At1 Ba2 Sb1 (space group R-3m) by r2SCAN+rVV10 → distance to the next valence band 0.00 eV
O3 Pb2 (space group R-3) by r2SCAN → distance to the next valence band 0.45 eV
Ag1 Cd1 Cl6 Rh1 (space group P-31c) by r2SCAN → distance to the next valence band 0.00 eV
As2 Ca1 O6 (space group C2/c) by r2SCAN → distance to the next valence band 0.46 eV
C16H16N2O2Pd (space group P21/c) by r2SCAN+rVV10 → distance to the next valence band 0.00 eV
Ho2 K3 Pr1 Te6 (space group C2/m) by r2SCAN+rVV10 → distance to the next valence band 0.00 eV
As1 Ca2 P1 (space group P-6m2) by r2SCAN+rVV10 → distance to the next valence band 0.00 eV
SrTa2N4 (space group Cmcm) by r2SCAN → distance to the next valence band 0.00 eV
K1 Se4 Si1 Y1 (space group P21) by r2SCAN+rVV10 → distance to the next valence band 0.00 eV
Cs5 F8 Rb3 (space group R-3m) by r2SCAN → distance to the next valence band 0.00 eV
MgGa2Te4 (space group R-3m) by r2SCAN+rVV10 → distance to the next valence band 0.00 eV
Rb3K2InI6 (space group C2/m) by r2SCAN+rVV10 → distance to the next valence band 0.96 eV
Al2 H9 K3 (space group P63/mmc) by r2SCAN → distance to the next valence band 0.07 eV
O6 Sr3 W1 (space group C2/m) by r2SCAN → distance to the next valence band 0.10 eV
C13H22O3 (space group P21) by r2SCAN+rVV10 → distance to the next valence band 0.00 eV
F5 Ga1 Pb1 (space group C2/c) by r2SCAN → distance to the next valence band 0.14 eV
Fr1 K2 O4 V1 (space group I-42m) by r2SCAN+U → distance to the next valence band 0.00 eV
C24H26O6S2 (space group P-1) by r2SCAN+rVV10 → distance to the next valence band 0.33 eV
KPbBr3 (space group Cmcm) by r2SCAN+rVV10 → distance to the next valence band 0.40 eV
O6 Pd1 Sr1 Y2 (space group P21/c) by r2SCAN → distance to the next valence band 0.00 eV
Nd1 O2 Rb1 (space group R-3m) by r2SCAN → distance to the next valence band 0.00 eV
Te1 Zn1 (space group P42/mnm) by r2SCAN+rVV10 → distance to the next valence band 0.00 eV
C5H8O4 (space group C2/c) by r2SCAN+rVV10 → distance to the next valence band 0.06 eV
Br6 Cs1 La1 Tl2 (space group R3) by r2SCAN+rVV10 → distance to the next valence band 0.50 eV
Na2 O8 S2 (space group P-1) by r2SCAN → distance to the next valence band 0.17 eV
La2 Li1 O6 V1 (space group P-1) by r2SCAN → distance to the next valence band 0.02 eV
Cr1 O4 Tl1 (space group Pnma) by r2SCAN → distance to the next valence band 0.00 eV
ferroelectric SrBi2Ta2O9 by r2SCAN → distance to the next valence band 0.00 eV
Cs1 P3 Rb1 (space group Fmmm) by r2SCAN+rVV10 → distance to the next valence band 0.62 eV
Cl6 In2 Th1 (space group P21/c) by r2SCAN+rVV10 → distance to the next valence band 0.00 eV
Ag25Bi3O18 (space group P-3) by r2SCAN → distance to the next valence band 0.00 eV
Ba3 F8 Sr1 (space group I4/mmm) by r2SCAN → distance to the next valence band 0.00 eV